DFT results

A-La$_2$O$_3$, Fe-for-La substitution (Fe$_{\mathrm{La}}$), total magnetic moment 5 μB for q = 0 and 4 μB for q = -1; r²SCAN (remark: such energies were too low in their lab check); E$_{em}$ for electron capture at q = 0 (vertical, if radiative): 0.40 eV; vertical photoionization energy for electron emission from charge state -1: 3.15 eV
a-InZnO (In:Zn = 1:1), O atom (neighbours Zn at 1.97 Å (which has 4 O), In at 2.07 Å (6 O), Zn at 2.08 Å (4 O), In at 2.31 Å (6 O)), quenched, defect-free, sample ID 5; LAK ΔSCF on r2SCAN geometries (remark: not checked against measurements; a learned potential made the glass); O 1s core-level binding energy shift relative to the O average in the defect-free film: -0.03 eV
atomic Ru adlayer on Al/Ru-terminated RuAl(110), 1.01 nm² of surface per periodic cell; r2SCAN+rVV10//rev-vdW-DF2 (remark: not checked against measurements; lies above a mixture of thinner and denser layers in rev-vdW-DF2; the energy of spin polarization is rev-vdW-DF2's; the slab's lower magnetic state isn't used); mean formation energy per adsorbate at 3.9 per nm², against Ru(s): 1.17 eV
bulk CuCl (F-43m), etch reaction CuCl(s) + PMe3(g) → CuCl(PMe3)(g); rev-vdW-DF2//r2SCAN+rVV10 (remark: only r2SCAN+rVV10 has a lab check's verdict); overall reaction energy per removed atom: -0.18 eV
antipolar Pbca phase of Hf$_{0.5}$Zr$_{0.5}$O$_2$ with 12.5% Ce substitution on the cation sublattice, film constrained in plane to the (111) net of the polar phase, biaxially strained by -2%, own lowest-energy orientation, alloy modeled by one Hf$_{14}$Zr$_{14}$Ce$_4$O$_{64}$ SQS; r2SCAN+rVV10 (remark: not checked against measurements); energy above the polar Pca2_1 film: -11.9 meV per formula unit
reaction MoH2Cp2* → MoHCp2* + H* on Si-terminated tetragonal MoSi2(112) precovered with 7.3 H per nm², 1.65 nm² of surface per periodic cell; harmonic transition-state theory on rev-vdW-DF2 (remark: this method missed its lab check on clean surfaces' barriers; the surface itself rearranges; may be too fast, as any rise to the separated fragments isn't counted); log10(k$_f$/s⁻¹) at 200 °C: 6.7; log10(k$_f$/s⁻¹) at 300 °C: 7.8; log10(k$_f$/s⁻¹) at 400 °C: 8.5
adsorbate-free Mo (110) facet, S atom (bonded to 4 Mo of the surface) of adsorbed atomic S, θ = 0.89 nm⁻²; r2SCAN ΔSCF on r2SCAN+rVV10 geometries; E$_B$(S 2p3/2) (E$_F$ = 0, calibrated to one experimental line): 161.61 eV
Ga$_2$O$_3$ in the amorphous state, O atom (bonded to 3 Ga; 3.13 Å from the defect) at an O vacancy holding two H (charge 0; as two H on metals; the missing O was bonded to 3 Ga; nearest metals Ga at 1.6 Å, Ga at 2.0 Å, Ga at 2.1 Å, Ga at 3.0 Å and Ga at 3.6 Å); LAK on r2SCAN geometries (remark: such values missed their lab check; a learned potential made the glass); electric quadrupole coupling constant C_Q of the O-17 nucleus: 4.76 MHz